First-principles data

We ran DFT-r2SCAN on the (110) Ru surface in #225 (16.1 Å slab model cleaved across an interlayer gap of 1.34 Å, relaxed with (1×1) periodicity, Ru atom nearest the vacuum) and found that its out-of-plane displacement Δz from the bulk site (positive outward) is -0.15 Å, its magnitude of the lateral shift from the unrelaxed bulk position is 0.00 Å, its partial charge from Bader analysis is -0.05 e and its nearest-neighbor Ru-Ru distance is 2.536 Å. We ran transition-state theory on HSE06-D3(BJ)//r2SCAN+rVV10 on the reaction O-H* + Hf(NMe2)4 → O-Hf(NMe2)3* + HNMe2 (Hf(NMe2)4 = tetrakis(dimethylamido)hafnium) at a full inhibitor layer of butylphosphonic acid (bound by BuPO3H2 + OH* → PC4H10O3* + H2O; 0.7 per nm²) on methylated amorphous SiO2 (a model of SiOCH), with 2.8 Si-CH3 and 1.4 OH per nm² (1.45 nm² cell, gas at 10 Pa) (remark: not checked against measurements; from a constrained structure, not a true saddle; one patch of a glass that a learned potential made; the slab may have a lower form; the top may be a constrained point on the way into the layer; with estimated vibrations) and found that its log10 of net reaction events per site per second at 150 °C, disregarding competing reactions is -1.8, its log10 of net reaction events per site per second at 250 °C, disregarding competing reactions is -2.5 and its log10 of net reaction events per site per second at 350 °C, disregarding competing reactions is -2.9. We ran r2SCAN+rVV10 on a surface N atom (bonded to H and 2 Si; donating an H bond to N; 2.2 Å below the surface's top heavy atom; one of 5 alike) of amorphous Si<sub>3</sub>N<sub>4</sub> with NH<sub>2</sub> and NH surface densities of 4.3 and 4.3 nm⁻², respectively (remark: one small patch, and a learned potential made the glass; the surface is metastable, as it has a lower form) and found that its internuclear distance of the nitrogen-hydrogen bond is 1.02 Å, its shortest N–Si bond length is 1.71 Å, its length of the longest nitrogen–silicon bond is 1.74 Å and its H-bond distance between its own H and the accepting N atom is 2.04 Å. We ran HSE06 on r2SCAN geometries on an O atom (bonded to 2 In, 1 Ga and 1 Zn at 1.85 to 2.24 Å) in amorphous InGaZnO<sub>4</sub> (melt-quench model no. 6, without defects) (remark: such values missed their lab check; a learned potential made the glass) and found that its ¹⁷O quadrupolar coupling constant C_Q is 3.92 MHz. When Zn/Ta co-doped zinc-blende AlN (33.3% Zn and 16.7% Ta, as fractions of cation sites) (stress-free, Al<sub>24</sub>Zn<sub>16</sub>Ta<sub>8</sub>N<sub>48</sub> SQS supercell, one configuration) is calculated with HSE06 on r2SCAN+rVV10 geometries (remark: this method missed its lab check), the calculated energy band gap (counting any defect levels) is 1.52 eV. We ran scalar-relativistic r2SCAN on a free pair of neutral neon and scandium atoms (minimum-energy electronic state among those found) and found that its highest occupied molecular orbital energy at a separation of 0.4 Å is -4.22 eV, its highest occupied molecular orbital energy at a separation of 0.45 Å is -4.17 eV, its highest occupied molecular orbital energy at a separation of 0.5 Å is -4.05 eV, its highest occupied molecular orbital energy at a separation of 0.6 Å is -3.72 eV, its highest occupied molecular orbital energy at a separation of 0.7 Å is -2.96 eV and its highest occupied molecular orbital energy at a separation of 0.8 Å is -2.45 eV. We ran rev-vdW-DF2 on the loss of one H atom from adsorbed CH<sub>3</sub>CH(CH<sub>3</sub>)NC(CH<sub>3</sub>)N to the Al/Co-terminated CoAl(110) surface, leaving CH<sub>3</sub>CH(CH<sub>2</sub>)NC(CH<sub>3</sub>)N* and H* and found that its C-H bond length in the transition state (breaking bond) is 1.47 Å, its rigid-slab imaginary frequency at the first-order saddle point, given as a positive number is 950 1/cm, its q<sub>Bader</sub>(ads) at the TS is -1.66 e and its zero-point energy contribution to the forward activation barrier is -0.16 eV. When the reaction [CH2O]* + Hf(NEtMe)4 → NEtMe* + [CH2O]Hf(NEtMe)3* (Hf(NEtMe)4 = tetrakis(ethylmethylamido)hafnium) at a full inhibitor layer of trimethoxy(propyl)silane (bound by Si(nPr)(OMe)3 → SiC5H13O2* + CH2O* + ½ H2; 2.0 per nm²) on bare W(110) (1.48 nm² cell, gas at 10 Pa) is calculated with transition-state theory on r2SCAN+rVV10 (remark: not checked against measurements; other bonds change too; the product can fall back, so it assumes a further step that takes 1 s; with estimated vibrations), the log10 of net reaction events per site per second at 150 °C, disregarding competing reactions is -20.0, the log10 of net reaction events per site per second at 250 °C, disregarding competing reactions is -19.0 and the log10 of net reaction events per site per second at 350 °C, disregarding competing reactions is -19.2.